First-principles data

We ran transition-state theory on r2SCAN+rVV10 on the reaction O-H* + Hf(NEtMe)4 → O-Hf(NEtMe)3* + HNEtMe (Hf(NEtMe)4 = tetrakis(ethylmethylamido)hafnium) at a full inhibitor layer of ethanol (bound by EtOH + OH* → C2H5O* + H2O; 5.9 per nm²) on amorphous HfO2 with 6.7 OH per 100 Å² of surface (supercell area 1.19 nm², p_gas = 10 Pa) (remark: not checked against measurements; a lower path may exist; crowded by its periodic images; from a constrained structure, not a true saddle; one patch of a glass that a learned potential made; with estimated vibrations) and found that its log10 of the pre-exponential factor for the reaction from the adsorbed state in s⁻¹ at 250 °C is 9.4 and its log10[k(250 °C)/s⁻¹] for the adsorbed precursor state reacting is -40.1.
We ran transition-state theory on r2SCAN+rVV10 on the reaction Hf(MeCp)2Me2 → C14H19Hf* + H* (by C-H scission; Hf(MeCp)2Me2 = dimethylbis(methylcyclopentadienyl)hafnium) at a full inhibitor layer of butanethiol (bound by BuSH → C4H9S* + ½ H2; 5.7 per nm²) on bare ruthenium(0001) (supercell area 1.57 nm², p_gas = 10 Pa) (remark: not checked against measurements; from a constrained structure, not a true saddle; the final products' energy is unknown; with estimated vibrations) and found that its log10 of the net rate per site in s⁻¹ at 150 °C, ignoring competing reactions is -62.6, its log10 of the net rate per site in s⁻¹ at 250 °C, ignoring competing reactions is -51.3 and its log10 of the net rate per site in s⁻¹ at 350 °C, ignoring competing reactions is -43.6.
We ran r2SCAN+rVV10 on the reaction Ru(tmm)(CO)3 → Ru(tmm)(CO)2* + CO* (Ru(tmm)(CO)3 = tricarbonyl(trimethylenemethane)ruthenium) at a full inhibitor layer of 1-octanethiol (bound by OctSH → C8H17S* + ½ H2; 5.6 per nm²), less one molecule per cell, on bare TiN(100) (1.78 nm² cell) (remark: not checked against measurements; the reference layer relaxed to a lower form) and found that its E(adsorbed products) − E(separated reactants) is 1.59 eV.
We ran transition-state theory on rev-vdW-DF2//r2SCAN+rVV10 on the reaction MoF6 → MoF5* + F* at a full inhibitor layer of (dimethylamino)trimethylsilane (bound by SiMe3(NMe2) → SiC5H14N* + ½ H2; 2.0 per nm²) on bare tungsten(110) (supercell area 1.48 nm², p_gas = 10 Pa) (remark: not checked against measurements; an unconfirmed saddle; the inhibitors move aside, over an unknown barrier; with estimated vibrations) and found that its base-10 logarithm of the reverse rate coefficient in s⁻¹ at 400 °C is 6.7 and its log10 of the reaction probability at 400 °C is 0.0.
When bis(ethylcyclopentadienyl)ruthenium adsorbed on a full inhibitor layer of phenylphosphonic acid (bound by PhPO3H2 + OH* → PC6H6O3* + H2O; 3.4 per nm²), less one molecule per cell, on amorphous SiO2 with 4.1 OH per 100 Å² of surface (simulation cell cross-section 1.45 nm²) is calculated with r2SCAN+rVV10 (remark: not checked against measurements; one patch of a glass that a learned potential made; the slab has a lower form), the molecular adsorption energy, E(surface + molecule) − E(surface) − E(molecule) is -0.84 eV.
When the reaction [C4H9S]* + Ru(C6H6)(chd) → [C4H9S]Ru(C6H6)* + chd (Ru(C6H6)(chd) = (benzene)(1,3-cyclohexadiene)ruthenium) at a full inhibitor layer of butanethiol (bound by BuSH → C4H9S* + ½ H2; 6.1 per nm²) on bare copper(111) (supercell area 1.48 nm², p_gas = 10 Pa) is calculated with transition-state theory on rev-vdW-DF2//r2SCAN+rVV10 (remark: not checked against measurements; from a constrained structure, not a true saddle; with estimated vibrations), the log10[k(250 °C)/s⁻¹] for the adsorbed precursor state reacting is -63.8.